Relaxed structures from a DFT study of these cases:
- an O vacancy with added H near the interface of orthorhombic HfO2(100) on amorphous SiO2
- an O vacancy near the interface of orthorhombic HfO2(100) on amorphous SiO2

They can include metastable forms and reference structures, such as a clean host or a free molecule. Learned potentials proposed many of the starting structures, and made any amorphous part.

A periodic cell (HHf50O173Si37, charge +3), relaxed in r2SCAN:
261
Lattice="11.2608 0 0 0.0512 11.2991 0 0 0 25.829" pbc="T T T"
O 11.144 10.23 0.032
O 6.699 1.066 0.126
O 2.842 6.013 0.126
O 4.92 7.656 0.197
O 9.261 1.881 0.293
O 0.319 6.743 0.296
O 7.225 8.836 0.27
O 4.838 4.117 0.431
O 2.435 10.912 0.38
Hf 2.412 1.828 0.918
Hf 9.07 4.086 0.919
Hf 1.073 4.935 0.902
Hf 3.531 9.273 1.027
Hf 11.239 8.559 1.147
Hf 4.599 5.878 1.224
Hf 6.798 10.681 1.23
Hf 5.883 2.766 1.33
Hf 10.424 0.596 1.42
Hf 8.187 7.361 1.371
O 4.223 1.572 1.787
O 10.862 3.672 1.84
O 8.752 10.684 1.752
O 6.535 6.158 1.857
O 1.839 8.406 1.874
O 7.677 3.3 2.406
O 2.026 3.379 2.431
O 5.318 10.051 2.392
O 0.943 1.077 2.47
O 9.888 7.883 2.525
O 3.249 5.556 2.645
O 8.854 5.565 2.564
O 4.15 7.876 2.619
O 6.478 0.998 2.715
O 10.999 10.169 2.673
O 0.728 6.09 2.942
O 7.481 8.595 2.998
O 9.774 1.596 3.13
O 5.304 3.921 3.062
O 3.011 10.659 3.056
Hf 4.593 0.498 3.574
Hf 0.272 2.819 3.583
Hf 7.023 5.069 3.598
Hf 2.41 7.284 3.561
Hf 9.232 9.64 3.67
Hf 5.622 8.55 3.916
Hf 7.928 1.785 3.985
Hf 3.424 4.034 3.973
Hf 10.263 6.261 3.97
Hf 1.253 10.825 3.967
O 3.472 1.93 4.487
O 10.303 4.194 4.522
O 5.799 6.477 4.47
O 1.245 8.725 4.497
O 8.067 11.029 4.528
O 7.287 3.531 5.045
O 9.537 8.055 5.021
O 5.041 10.302 5.012
O 0.502 1.28 5.077
O 2.738 5.788 5.096
O 1.665 3.524 5.207
O 8.422 5.788 5.186
O 3.922 8.041 5.226
O 6.145 1.272 5.295
O 10.666 10.323 5.272
O 4.657 4.227 5.723
O 0.147 6.477 5.735
O 6.913 8.774 5.68
O 9.121 1.981 5.79
O 2.421 11.023 5.76
Hf 2.296 1.78 6.248
Hf 9.082 4.047 6.229
Hf 4.567 6.306 6.201
Hf 0.08 8.574 6.22
Hf 6.834 10.826 6.229
Hf 8.084 7.384 6.521
Hf 10.336 0.6 6.607
Hf 5.855 2.849 6.593
Hf 1.365 5.096 6.603
Hf 3.627 9.62 6.565
O 6.391 6.205 7.111
O 1.917 8.45 7.104
O 4.115 1.73 7.197
O 10.892 3.933 7.196
O 8.646 10.759 7.176
O 9.853 7.921 7.6
O 5.381 10.185 7.625
O 0.844 1.119 7.72
O 7.623 3.414 7.698
O 3.166 5.609 7.663
O 8.749 5.638 7.795
O 4.275 7.928 7.839
O 6.52 1.119 7.93
O 1.997 3.354 7.876
O 11.024 10.156 7.864
O 7.496 8.51 8.332
O 5.293 3.912 8.41
O 0.78 6.221 8.364
O 3.038 10.732 8.399
O 9.745 1.712 8.483
Hf 2.519 7.399 8.797
Hf 9.202 9.661 8.827
Hf 4.729 0.578 8.871
Hf 0.18 2.841 8.901
Hf 6.925 5.212 8.856
Hf 10.149 6.36 9.084
Hf 3.473 4.02 9.196
Hf 1.21 10.83 9.222
Hf 7.859 1.959 9.268
Hf 5.681 8.641 9.25
O 5.638 6.543 9.703
O 1.284 8.753 9.651
O 10.35 4.329 9.851
O 3.543 1.897 9.95
O 8.317 11.236 9.977
O 2.743 5.781 10.182
O 9.573 8.076 10.159
O 5.136 10.398 10.218
O 0.508 1.258 10.434
O 7.276 3.727 10.375
O 8.38 5.955 10.369
O 10.698 10.28 10.439
O 1.677 3.474 10.47
O 6.173 1.439 10.57
O 3.848 8.126 10.591
O 6.972 8.915 10.929
O 4.586 4.25 11.04
O 11.252 6.493 11.022
O 9.053 2.247 11.16
O 2.329 10.874 11.162
Hf 0.137 8.499 11.301
Hf 4.446 6.334 11.439
Hf 9.713 0.433 11.491
Hf 2.316 1.608 11.459
Hf 9.02 4.311 11.473
Hf 1.283 5.119 11.515
Hf 6.622 10.917 11.643
Hf 8.195 7.584 11.805
Hf 5.971 3.047 12.042
O 6.373 6.322 12.141
Hf 3.325 9.433 12.311
O 10.908 3.973 12.427
O 1.7 8.32 12.385
O 8.361 10.975 12.561
O 9.83 8.653 12.711
O 2.662 5.911 12.77
O 3.467 1.106 13.01
O 8.858 5.878 12.971
O 6.078 1.264 13.079
O 5.11 10.372 13.058
O 1.953 3.331 13.227
O 7.562 3.838 13.154
O 4.569 7.594 13.223
O 10.776 11.005 13.348
O 4.664 3.473 13.522
O 7.255 8.245 13.508
Si 6.098 7.16 13.578
Si 4.786 0.538 13.789
Si 0.422 3.775 13.828
H 0.097 0.084 13.99
Si 10.142 9.556 14.031
Si 7.9 5.161 14.128
O 2.719 9.838 14.2
Si 3.309 3.502 14.333
O 0.703 5.306 14.307
Si 2.213 6.026 14.378
O 11.095 2.55 14.623
O 6.553 5.97 14.616
O 0.206 8.947 14.69
O 3.147 4.932 15.081
O 9.003 9.674 15.141
O 2.226 7.397 15.152
Si 1.771 8.961 15.155
O 4.777 0.691 15.405
O 2.91 2.39 15.431
O 8.82 4.964 15.434
O 0.356 0.32 15.893
Si 11.047 1.823 16.091
O 9.49 1.7 16.449
Si 4.115 1.846 16.384
O 9.457 7.388 16.373
O 5.067 3.163 16.538
Si 9.084 8.959 16.62
Si 9.408 5.808 16.724
O 1.688 9.523 16.684
O 0.607 2.744 17.118
O 10.828 5.108 17.071
Si 0.479 10.506 17.134
O 7.5 3.104 17.321
O 10.327 9.722 17.344
O 7.672 9.116 17.41
Si 8.721 2.191 17.792
Si 6.037 3.583 17.774
O 3.644 1.41 17.868
Si 11.12 3.845 18.067
O 8.59 5.587 18.069
O 6.07 5.153 18.186
O 0.679 0.125 18.439
O 8.197 0.893 18.567
O 9.79 3.09 18.626
Si 7.007 8.895 18.904
O 5.574 2.698 19.038
Si 7.323 5.81 19.027
O 5.396 9.009 19.162
Si 4.242 1.835 19.349
O 0.785 4.27 19.284
O 7.311 7.378 19.326
O 1.279 6.86 19.625
Si 8.427 0.081 19.946
O 0.625 9.365 19.868
O 7.712 9.968 19.88
Si 0.315 10.932 19.941
O 4.676 0.506 20.125
O 10.027 11.14 20.202
Si 1.202 5.405 20.334
O 3.299 2.669 20.383
O 7.506 5.044 20.43
O 3.061 8.676 20.446
Si 1.518 8.206 20.5
Si 4.663 8.744 20.605
O 2.665 5.12 20.923
O 1.051 0.43 21.081
O 7.924 1.004 21.142
O 5.113 4.354 21.176
O 5.196 7.39 21.319
Si 3.599 3.918 21.413
O 0.182 5.479 21.597
Si 4.693 0.147 21.711
Si 6.603 4.617 21.704
O 5.071 9.877 21.695
O 0.927 7.955 21.995
O 7.22 3.274 22.323
O 3.279 0.408 22.391
Si 7.231 1.675 22.398
Si 1.708 0.65 22.526
O 5.752 1.046 22.534
Si 0.396 6.609 22.747
O 6.503 5.763 22.846
Si 5.465 7.005 22.867
O 3.409 3.681 23.014
O 1.419 2.131 23.12
O 4.078 6.69 23.628
O 10.307 6.711 23.624
O 1.213 10.883 23.636
O 8.103 1.359 23.74
O 6.176 8.215 23.71
O 1.581 6.247 23.778
Si 2.539 2.842 24.09
Si 2.789 6.952 24.597
O 3.336 1.738 24.948
O 2.619 8.478 25.127
Si 7.905 1.895 25.223
Si 10.122 6.406 25.213
Si 5.865 8.682 25.199
Si 1.132 11.064 25.217
O 1.878 3.564 25.455
O 10.624 4.751 25.48
O 7.41 3.396 25.595
O 5.19 10.104 25.598
O 0.586 1.232 25.763
O 8.585 5.862 25.79
O 9.627 7.959 25.807

A periodic cell (HHf50O173Si37, charge +3), relaxed in r2SCAN:
261
Lattice="11.2608 0 0 0.0512 11.2991 0 0 0 25.829" pbc="T T T"
O 11.145 10.249 0.028
O 6.706 1.087 0.127
O 2.852 6.025 0.132
O 4.926 7.669 0.193
O 9.267 1.908 0.308
O 0.325 6.757 0.3
O 7.231 8.852 0.268
O 4.842 4.133 0.437
O 2.438 10.922 0.378
Hf 2.418 1.843 0.92
Hf 9.076 4.108 0.928
Hf 1.08 4.95 0.9
Hf 3.532 9.278 1.013
Hf 11.244 8.578 1.142
Hf 4.607 5.894 1.229
Hf 6.8 10.698 1.227
Hf 5.89 2.785 1.337
Hf 10.431 0.615 1.42
Hf 8.194 7.379 1.371
O 4.228 1.592 1.792
O 10.867 3.697 1.849
O 8.755 10.703 1.752
O 6.543 6.177 1.861
O 1.843 8.423 1.875
O 7.683 3.321 2.416
O 2.033 3.398 2.438
O 5.325 10.071 2.393
O 0.947 1.099 2.469
O 9.894 7.904 2.524
O 8.859 5.587 2.573
O 4.156 7.896 2.617
O 6.484 1.019 2.717
O 3.256 5.577 2.651
O 11.007 10.188 2.665
O 0.733 6.112 2.952
O 7.485 8.61 3
O 9.78 1.615 3.134
O 5.309 3.943 3.068
O 3.016 10.684 3.056
Hf 4.6 0.517 3.574
Hf 0.277 2.844 3.585
Hf 7.027 5.092 3.606
Hf 2.416 7.304 3.562
Hf 9.235 9.663 3.665
Hf 5.627 8.567 3.917
Hf 7.934 1.807 3.989
Hf 3.429 4.057 3.98
Hf 10.268 6.284 3.976
Hf 1.26 10.846 3.96
O 3.483 1.952 4.495
O 10.313 4.219 4.535
O 5.802 6.496 4.477
O 1.251 8.749 4.499
O 8.065 11.049 4.526
O 9.539 8.079 5.027
O 5.045 10.318 5.013
O 0.513 1.3 5.072
O 7.291 3.554 5.055
O 2.739 5.809 5.1
O 1.669 3.546 5.215
O 8.427 5.811 5.198
O 3.926 8.057 5.229
O 6.144 1.294 5.302
O 10.662 10.353 5.25
O 4.661 4.246 5.731
O 0.148 6.503 5.746
O 6.917 8.792 5.684
O 9.129 2.01 5.791
O 2.428 11.044 5.758
Hf 2.304 1.8 6.245
Hf 9.086 4.073 6.24
Hf 4.565 6.324 6.213
Hf 0.078 8.607 6.211
Hf 6.834 10.846 6.229
Hf 8.085 7.404 6.532
Hf 10.349 0.625 6.59
Hf 5.867 2.871 6.602
Hf 1.361 5.122 6.609
Hf 3.633 9.635 6.564
O 6.397 6.221 7.121
O 1.912 8.478 7.108
O 4.109 1.768 7.232
O 10.89 3.947 7.217
O 8.648 10.806 7.168
O 9.853 7.959 7.613
O 5.382 10.206 7.628
O 0.847 1.146 7.71
O 7.637 3.426 7.705
O 3.157 5.626 7.658
O 8.766 5.664 7.823
O 4.262 7.944 7.846
O 11.042 10.181 7.813
O 6.52 1.138 7.932
O 1.999 3.369 7.878
O 7.49 8.536 8.337
O 5.305 3.933 8.412
O 0.769 6.245 8.381
O 3.044 10.758 8.389
O 9.762 1.727 8.501
Hf 2.483 7.438 8.809
Hf 9.209 9.707 8.812
Hf 4.731 0.589 8.875
Hf 0.193 2.86 8.901
Hf 6.942 5.221 8.864
Hf 10.138 6.46 9.128
Hf 3.477 4.028 9.182
Hf 1.215 10.841 9.193
Hf 7.878 1.941 9.277
Hf 5.682 8.638 9.251
O 5.642 6.55 9.707
O 1.248 8.793 9.669
O 10.489 4.417 9.947
O 3.575 1.887 10.042
O 8.261 11.217 9.996
O 2.741 5.777 10.146
O 9.512 8.166 10.194
O 5.095 10.394 10.225
O 10.656 10.362 10.328
O 0.577 1.267 10.416
O 7.311 3.715 10.367
O 8.403 5.952 10.384
O 1.7 3.459 10.461
O 6.182 1.443 10.562
O 3.826 8.113 10.569
O 4.61 4.261 11.015
O 11.228 6.66 11.012
O 6.904 8.884 10.975
O 9.118 2.254 11.182
O 2.366 10.892 11.174
Hf 1.148 5.166 11.364
Hf 4.413 6.304 11.415
Hf 0.076 8.685 11.389
Hf 2.267 1.621 11.473
Hf 9.03 4.298 11.5
Hf 9.705 0.389 11.568
Hf 6.608 10.887 11.625
Hf 8.166 7.558 11.848
Hf 5.964 3.03 11.99
O 6.332 6.253 12.143
Hf 3.342 9.379 12.245
O 1.71 8.346 12.346
O 10.933 4.069 12.474
O 8.291 11.004 12.6
O 2.479 5.855 12.723
O 9.771 8.471 12.789
O 5.957 1.217 13.022
O 8.8 5.817 12.986
O 10.873 10.705 12.998
O 5.123 10.291 13.108
O 7.525 3.771 13.168
O 4.509 7.51 13.203
O 3.268 0.813 13.32
O 1.919 3.189 13.274
O 4.527 3.237 13.39
O 7.187 8.17 13.549
Si 6.042 7.075 13.582
H 2.701 0.126 13.814
Si 4.839 0.425 13.885
Si 0.421 3.735 13.866
Si 10.21 9.548 13.978
Si 7.854 5.099 14.148
O 2.705 9.836 14.189
Si 3.273 3.434 14.328
Si 2.193 5.966 14.368
O 0.744 5.174 14.527
O 10.993 2.504 14.576
O 6.479 5.873 14.615
O 0.213 8.851 14.689
O 3.262 4.917 14.963
O 2.267 7.363 15.104
Si 1.764 8.917 15.139
O 9.076 9.725 15.108
O 8.783 4.951 15.45
O 4.84 0.668 15.479
O 2.934 2.371 15.49
O 0.36 0.292 15.904
Si 11.006 1.773 16.047
O 9.426 7.396 16.337
Si 4.153 1.85 16.432
O 9.459 1.644 16.458
O 5.092 3.173 16.542
Si 9.108 8.984 16.578
Si 9.395 5.824 16.715
O 1.708 9.488 16.663
O 0.563 2.744 17.047
O 10.813 5.13 17.073
Si 0.506 10.484 17.124
O 7.512 3.132 17.314
O 10.354 9.698 17.349
O 7.695 9.154 17.383
Si 8.714 2.192 17.789
Si 6.056 3.613 17.78
O 3.684 1.41 17.908
Si 11.116 3.842 18.028
O 8.591 5.608 18.072
O 6.072 5.183 18.18
O 0.763 0.069 18.442
O 8.137 0.933 18.591
O 9.795 3.085 18.609
Si 7.033 8.927 18.879
Si 7.326 5.839 19.022
O 5.592 2.74 19.052
O 0.793 4.269 19.245
O 5.421 9.05 19.155
O 7.314 7.408 19.307
Si 4.281 1.855 19.381
O 1.281 6.864 19.619
Si 8.438 0.102 19.943
O 0.585 9.354 19.943
O 7.755 9.973 19.871
Si 0.338 10.933 19.937
O 10.053 11.218 20.14
O 4.742 0.537 20.157
Si 1.195 5.4 20.309
O 3.317 2.67 20.406
O 7.501 5.073 20.427
O 3.07 8.694 20.408
Si 1.532 8.202 20.504
Si 4.673 8.763 20.588
O 2.654 5.117 20.913
O 1.069 0.437 21.08
O 7.943 0.98 21.177
O 5.108 4.383 21.18
O 5.198 7.406 21.307
Si 3.599 3.934 21.42
O 0.182 5.471 21.582
Si 4.717 0.155 21.737
Si 6.603 4.634 21.698
O 5.068 9.881 21.7
O 0.998 7.921 22.017
O 7.216 3.28 22.302
O 3.296 0.425 22.397
Si 7.245 1.682 22.411
Si 1.722 0.662 22.522
O 5.775 1.038 22.58
Si 0.419 6.584 22.745
O 6.504 5.778 22.845
Si 5.466 7.021 22.856
O 3.415 3.703 23.024
O 1.43 2.143 23.12
O 4.076 6.707 23.617
O 10.327 6.713 23.621
O 1.224 10.898 23.634
O 6.178 8.227 23.706
O 8.129 1.397 23.752
O 1.585 6.206 23.796
Si 2.546 2.856 24.092
Si 2.79 6.95 24.592
O 3.343 1.753 24.953
O 2.615 8.476 25.124
Si 7.913 1.921 25.233
Si 10.132 6.419 25.211
Si 5.871 8.695 25.194
Si 1.136 11.081 25.214
O 1.883 3.575 25.461
O 10.63 4.764 25.485
O 7.413 3.419 25.608
O 5.194 10.116 25.595
O 0.591 1.249 25.763
O 8.593 5.879 25.793
O 9.635 7.974 25.801

A periodic cell (HHf50O173Si37, charge +3), relaxed in r2SCAN:
261
Lattice="11.2608 0 0 0.0512 11.2991 0 0 0 25.829" pbc="T T T"
O 11.146 10.228 0.042
O 6.702 1.062 0.135
O 2.854 6.007 0.137
O 4.928 7.642 0.193
O 9.261 1.881 0.305
O 0.323 6.739 0.314
O 7.228 8.831 0.272
O 4.836 4.108 0.449
O 2.439 10.904 0.391
Hf 2.416 1.825 0.926
Hf 9.072 4.086 0.931
Hf 1.078 4.929 0.907
Hf 3.531 9.255 1.02
Hf 4.603 5.872 1.238
Hf 11.238 8.557 1.159
Hf 6.794 10.674 1.237
Hf 5.884 2.759 1.347
Hf 10.422 0.593 1.43
Hf 8.188 7.357 1.378
O 4.223 1.565 1.802
O 8.748 10.681 1.763
O 10.863 3.669 1.85
O 6.54 6.152 1.868
O 1.84 8.402 1.884
O 7.678 3.295 2.424
O 2.025 3.373 2.441
O 5.314 10.047 2.4
O 0.94 1.073 2.484
O 9.885 7.879 2.536
O 8.856 5.56 2.572
O 4.153 7.867 2.617
O 6.478 0.991 2.728
O 3.25 5.551 2.659
O 10.995 10.165 2.682
O 0.728 6.085 2.958
O 7.476 8.591 3.005
O 9.771 1.589 3.143
O 5.303 3.914 3.078
O 3.006 10.655 3.076
Hf 4.588 0.492 3.586
Hf 0.268 2.814 3.592
Hf 7.023 5.064 3.609
Hf 2.41 7.28 3.569
Hf 9.227 9.636 3.68
Hf 5.618 8.544 3.923
Hf 7.925 1.777 4
Hf 3.421 4.027 3.984
Hf 10.261 6.255 3.98
Hf 1.247 10.819 3.977
O 3.462 1.922 4.5
O 10.296 4.185 4.535
O 5.795 6.47 4.479
O 1.236 8.717 4.506
O 8.062 11.021 4.548
O 9.53 8.048 5.033
O 5.036 10.293 5.023
O 0.493 1.274 5.094
O 7.282 3.525 5.064
O 2.731 5.779 5.109
O 1.657 3.518 5.216
O 8.416 5.781 5.192
O 3.914 8.03 5.224
O 6.136 1.266 5.312
O 10.652 10.319 5.279
O 4.652 4.217 5.736
O 6.906 8.766 5.692
O 9.112 1.971 5.809
O 0.134 6.466 5.751
O 2.409 11.016 5.773
Hf 9.073 4.04 6.24
Hf 4.56 6.295 6.21
Hf 0.07 8.567 6.229
Hf 6.823 10.819 6.244
Hf 2.279 1.774 6.256
Hf 8.077 7.373 6.53
Hf 10.329 0.589 6.622
Hf 5.855 2.845 6.611
Hf 1.357 5.088 6.615
Hf 3.617 9.605 6.566
O 6.386 6.186 7.118
O 1.91 8.431 7.107
O 4.103 1.725 7.204
O 10.881 3.909 7.209
O 8.63 10.761 7.212
O 9.84 7.917 7.618
O 5.366 10.177 7.636
O 0.833 1.112 7.747
O 7.623 3.396 7.722
O 3.157 5.596 7.674
O 8.745 5.629 7.8
O 4.268 7.911 7.836
O 6.512 1.104 7.948
O 1.983 3.345 7.889
O 11.021 10.14 7.852
O 7.486 8.496 8.343
O 5.278 3.897 8.424
O 0.768 6.204 8.374
O 3.022 10.716 8.392
O 9.734 1.676 8.519
Hf 2.507 7.384 8.807
Hf 9.195 9.647 8.84
Hf 4.694 0.587 8.859
Hf 0.163 2.841 8.917
Hf 6.925 5.194 8.868
Hf 10.139 6.349 9.103
Hf 3.455 4.009 9.213
Hf 5.668 8.616 9.248
Hf 1.204 10.81 9.219
Hf 7.857 1.936 9.303
O 5.637 6.53 9.7
O 1.27 8.742 9.65
O 10.31 4.312 9.848
O 3.484 1.875 9.959
O 8.284 11.2 10.102
O 2.73 5.77 10.197
O 9.568 8.064 10.176
O 5.084 10.384 10.215
O 7.265 3.704 10.388
O 8.367 5.945 10.377
O 10.671 10.263 10.388
O 0.438 1.249 10.489
O 6.109 1.439 10.544
O 1.646 3.473 10.493
O 3.847 8.11 10.573
O 6.962 8.926 10.936
O 4.581 4.243 11.045
O 11.256 6.488 11.033
O 9.031 2.222 11.204
O 2.296 10.86 11.152
Hf 0.13 8.504 11.325
Hf 4.447 6.331 11.441
Hf 9.847 0.434 11.518
Hf 2.271 1.586 11.493
Hf 9.007 4.291 11.487
Hf 6.55 10.929 11.549
Hf 1.286 5.124 11.561
Hf 8.206 7.586 11.827
Hf 5.947 3.052 12.058
O 6.373 6.34 12.145
Hf 3.324 9.421 12.302
O 10.892 3.945 12.416
O 1.723 8.28 12.366
O 9.836 8.633 12.73
O 8.273 11.054 12.683
O 2.724 5.88 12.78
O 3.468 1.082 12.996
O 8.844 5.871 12.968
O 5.127 10.364 13.029
O 6.07 1.255 13.061
O 1.931 3.3 13.238
O 7.53 3.844 13.168
O 4.569 7.616 13.208
O 10.78 10.995 13.164
O 4.635 3.46 13.532
O 7.256 8.263 13.522
Si 6.093 7.182 13.578
H 8.213 11.069 13.65
Si 4.782 0.517 13.778
Si 0.398 3.769 13.823
Si 10.29 9.652 13.971
Si 7.879 5.172 14.13
O 0.706 5.337 14.194
O 2.797 9.808 14.196
Si 3.28 3.47 14.347
Si 2.23 6.018 14.372
O 6.535 5.986 14.616
O 11.056 2.599 14.667
O 0.283 8.944 14.655
O 3.087 4.887 15.112
O 9.114 9.77 15.086
O 2.268 7.383 15.151
Si 1.828 8.958 15.153
O 4.798 0.672 15.392
O 2.904 2.338 15.429
O 8.812 4.983 15.422
O 0.404 0.322 15.937
Si 11.057 1.798 16.096
O 9.466 7.424 16.308
Si 4.124 1.822 16.375
O 9.496 1.653 16.466
O 5.058 3.155 16.505
Si 9.136 9.008 16.561
Si 9.424 5.848 16.687
O 1.745 9.508 16.68
O 10.841 5.132 17.024
O 0.595 2.741 17.132
Si 0.543 10.502 17.138
O 7.497 3.12 17.253
O 7.713 9.169 17.348
O 10.382 9.715 17.333
Si 6.039 3.6 17.726
Si 8.709 2.214 17.77
O 3.675 1.391 17.865
Si 11.11 3.871 18.039
O 8.611 5.628 18.037
O 6.082 5.174 18.119
O 0.798 0.059 18.471
O 8.126 0.964 18.584
O 9.764 3.138 18.592
Si 7.033 8.935 18.843
O 5.577 2.739 19.008
Si 7.324 5.838 18.97
O 5.424 9.066 19.137
O 7.298 7.408 19.25
Si 4.266 1.852 19.337
O 0.761 4.315 19.263
O 1.31 6.889 19.643
O 7.767 9.975 19.832
Si 8.431 0.114 19.923
O 0.561 9.355 19.986
Si 0.333 10.936 19.954
O 4.724 0.542 20.129
O 10.048 11.243 20.108
Si 1.198 5.425 20.329
O 3.306 2.672 20.369
O 7.488 5.08 20.38
O 3.074 8.745 20.415
Si 1.546 8.226 20.533
Si 4.683 8.791 20.578
O 2.651 5.108 20.929
O 1.042 0.442 21.106
O 7.929 0.959 21.176
O 5.107 4.363 21.161
O 5.188 7.425 21.296
Si 3.599 3.915 21.407
O 0.178 5.498 21.593
Si 4.713 0.175 21.713
Si 6.605 4.636 21.662
O 5.104 9.907 21.682
O 1.031 7.93 22.05
O 7.245 3.293 22.264
O 3.29 0.411 22.383
Si 7.238 1.696 22.394
Si 1.719 0.651 22.538
O 5.751 1.089 22.549
O 6.503 5.782 22.806
Si 0.427 6.595 22.765
Si 5.46 7.021 22.841
O 3.424 3.671 23.012
O 1.429 2.129 23.139
O 4.076 6.693 23.609
O 10.333 6.72 23.637
O 1.232 10.881 23.649
O 8.104 1.4 23.744
O 6.171 8.219 23.703
O 1.587 6.189 23.811
Si 2.555 2.841 24.097
Si 2.798 6.933 24.598
O 3.348 1.736 24.961
O 2.621 8.459 25.129
Si 7.902 1.902 25.235
Si 10.131 6.405 25.222
Si 5.869 8.674 25.197
Si 1.137 11.061 25.228
O 1.889 3.56 25.465
O 10.628 4.748 25.49
O 7.405 3.399 25.618
O 5.19 10.093 25.603
O 0.59 1.229 25.776
O 8.591 5.861 25.796
O 9.631 7.957 25.816
